Computed values

formula & space group & system & functional & remark & result \\
\hline
dissociative electron attachment to gas-phase InCl$_2$(OCH$_2$CF$_3$) yielding Cl⁻ and InCl(OCH$_2$CF$_3$) & - & - & ωB97M-V//ωB97X-D3(BJ) & not checked against measurements & thermochemical threshold E$_{th}$(0 K) 0.20 eV \\
Ge(001)-(2×1)-H surface & - & reaction SiH2Cl2(g) + H* → SiH2Cl* + HCl(g) (exchange with a surface group; the two bonds swap partners) at a surface Ge atom, lateral cell area of 2.56 nm² & ωB97M-V//r2SCAN+rVV10 & not checked against measurements & activation energy from the adsorbed state 1.94 eV; saddle-point energy relative to the separated reactants 1.57 eV; E$_a$,rev (from adsorbed products) 1.33 eV; overall energy barrier including desorption (largest rise from any state to a later one) 1.94 eV \\
Si(100)-(2×1) with two H per dimer, one on each dimer atom & - & reaction Si-H* + Ru(chd)(CO)3 → Si-Ru(CO)3(chd·H)* (Ru(chd)(CO)3 = tricarbonyl(1,3-cyclohexadiene)ruthenium), slab cell with a surface area of 1.18 nm² & r2SCAN+rVV10 & not checked against measurements & ΔE$_{rxn}$ (separated reactants → adsorbed products) -0.17 eV \\
clean Ru(0001) & - & reaction [C2H3O2]* + Ru(PhEt)(Et-chd) → [C2H3O2]Ru(PhEt)* + Et-chd (Ru(PhEt)(Et-chd) = (1-ethyl-1,4-cyclohexadiene)(ethylbenzene)ruthenium) at a full inhibitor layer of acetic acid (bound by AcOH → C2H3O2* + ½ H2; 7.6 per nm²), less one molecule per cell,, 1.57 nm² supercell, gas pressure 10 Pa & transition-state theory on rev-vdW-DF2//r2SCAN+rVV10 & not checked against measurements; from a constrained structure, not a true saddle; with estimated vibrations & Arrhenius activation energy at 250 °C, relative to the adsorbed state 2.61 eV; log10(k/s⁻¹) from the adsorbed state at 250 °C -10.1; decadic logarithm of the reaction probability per incident molecule at 250 °C -25.7 \\
amorphous InGaZnO_x (In/Ga/Zn molar ratio 4/1/1) & - & Zn atom (bonded to 5 O; to 4 O without the defect; 3.07 Å from the defect) at an O vacancy holding one H (charge -1; as H on metal; the missing O was bonded to 3 In and 1 Ga; nearest metals In at 1.6 Å, In at 1.7 Å, In at 2.5 Å, In at 3.3 Å and In at 3.4 Å) & HSE06 on r2SCAN geometries & such values missed their lab check; a learned potential made the glass; it may ionize in a larger cell; metals trap two of the electrons, and in HSE06 such forms are almost never as stable as charge +1 & C_Q(⁶⁷Zn) -27.7 MHz \\
Mo(N(CH3)2)2(NH) adsorbed on Mo/N-terminated β-Mo2N(001) & - & - & rev-vdW-DF2 & - & total net Bader charge summed over the adsorbate atoms -0.77 e; adsorbate-induced work function change, one adsorbate per 1.08 nm² -1.04 eV; highest harmonic vibrational frequency of the adsorbate 3341 1/cm \\
a-InGaZnO$_4$ (cooling rate 3 K/ps) & - & Ga atom (bonded to 5 O; to 6 O without the defect; 2.27 Å from the defect) at an O vacancy (charge +2; the missing O was bonded to 2 In and 2 Ga; nearest metals Ga at 2.0 Å, Ga at 2.3 Å, In at 2.5 Å, In at 2.5 Å and Ga at 3.0 Å) & DFT (r2SCAN) & not checked against measurements; a learned potential made the glass; without the cell's charged background, about 0.2 eV higher per unit of positive charge; with the core hole its sign may differ & Ga 1s binding energy shift in the initial-state approximation, relative to the Ga mean in the pristine film 0.52 eV; initial-state Ga 1s core-level binding energy shift relative to the same atom in the defect-free structure 0.30 eV \\
reactant complex (RC) of the protolysis WCl$_5$(g) + N$_2$H$_4$(g) → W(NH$_2$NH)Cl$_4$(g) + HCl(g) & - & S = 1/2 & PW6B95-D3(BJ)//ωB97X-D3(BJ) & not checked against measurements; strong spin-orbit coupling is left out & enthalpy at 298 K with respect to the infinitely separated reactants -122.9 kJ mol⁻¹ \\
w-BeO:Mg with Mg at 8.33% of cation sites & - & unstressed, disorder represented by a single Be$_{44}$Mg$_4$O$_{48}$ quasirandom cell & DFT (LDA) & not checked against measurements & ε$_⊥$^S (static, E ⊥ c) 6.86; static relative permittivity ε$_r$ along c at constant strain 7.82; ε$_∞$ perpendicular to c 3.09; high-frequency relative permittivity ε$_∞$ along c 3.15 \\
zinc-blende AlP & F-43m & interstitial Si, charge +2, no free-carrier scattering, 1e20 defects/cm³, 300 K, relaxation-time approximation & HSE06 (partly with r2SCAN force constants) + T-matrix and Boltzmann transport & the same calculation in r2SCAN missed its lab check on dopants that give free carriers; the defect's scattering is probably a little low; rough, as an atom is too loosely held to be harmonic & phonon frequency at 50% thermal conductivity accumulation 3.2 THz; phonon MFP at 50% thermal conductivity accumulation 81 nm \\
gaseous RhH(SiH3)(acac)(cod) & - & acac: acetylacetonate, cod: 1,5-cyclooctadiene & ωB97X-D3(BJ) & a species has a lower, rearranged form & permanent electric dipole moment (μ) 3.40 D \\
TiSi$_2$ (titanium disilicide) & Fddd & vacancy-assisted gallium migration, Si-site substitutional–vacancy pair, vacancy also on the Si site, a shortest and c longest axis & DFT (r2SCAN) & not checked against measurements; activation energies built on it missed their lab check & in-plane migration barrier, (001) plane 0.63 eV; upper bound on the migration barrier for three-dimensional diffusion 0.82 eV; E$_{saddle}$,max (solute hops) − E$_{min}$ (solute–vacancy pair) 0.60 eV \\
surface reaction CH$_2$CH(CH$_2$)O(ads) + O(ads) → CH$_2$CH(CH)O(ads) + OH(ads) on Ir(111) & - & - & optB88-vdW//rev-vdW-DF2 & not checked against measurements & reaction energy for separately adsorbed reactants and products 0.77 eV \\
wet-chemical scission of the zirconium silicate model compound Zr(OH)$_3$–OSi(OH)$_3$ at its Zr–O linkage by HF combined with H$_3$O⁺ in aqueous medium & - & 1 M pre-complexed etchant, +3 explicit H2O, new metal-ligand bond forms first & PBE0-D3(BJ)/SMD//B3LYP-D4 & this method missed its lab check; includes the metal's uptake of water; the metal may hold too few waters; forms with a further bridge, which can be much lower, were left out & complexation free energy at 25 °C (reactant complex minus separated reactants) -65.5 kJ mol⁻¹; relative Gibbs energy of TS1 (Zr-F formation, 25 °C, separated reactants taken as zero) -29.0 kJ mol⁻¹; Gibbs energy change at 25 °C from the separated reactants to the first intermediate (bond uncleaved, metal bearing a new group other than water) -103.3 kJ mol⁻¹; ΔG‡ of TS2 (2 H transfers) measured from the separated reactants at 25 °C -61.9 kJ mol⁻¹; Gibbs free energy of the second intermediate (bond intact, new non-water ligand on the metal) relative to the separated reactants at 25 °C -68.9 kJ mol⁻¹; G$_{rel}$ of the 3rd TS (Zr-O bond-breaking step, T = 25 °C, zero at isolated reactants) -45.9 kJ mol⁻¹ \\
CoCl$_2$(10$\bar{1}$4) + 1 CoCl$_2$ unit & - & reaction Co* + 2 Cl* + TMEDA(g) → CoCl2(TMEDA)(g) (TMEDA = tetramethylethylenediamine) at the added Co atom (originally bonded to 4 Cl), A = 1.49 nm² per surface cell & rev-vdW-DF2//r2SCAN+rVV10 & not checked against measurements & overall reaction energy per atom removed -0.83 eV \\
gas-phase ion-pair formation e⁻ + NsBu2 → CH3CH2CHNCH(CH3)CH2CH3⁺ + CH3⁻ + e⁻ & - & parent molecule: di-sec-butylaminyl radical & ωB97M-V//ωB97X-D3(BJ) & not checked against measurements & thermochemical threshold E$_{th}$(0 K) 9.12 eV \\